r2SCAN+SOC gives lithium at the zinc position (Li_Zn) in Zn2IrSr (#194) (1 out of 16) (remark: doubtful: it includes the strain energy of another functional's geometry) a substitution energy of 0.47 eV.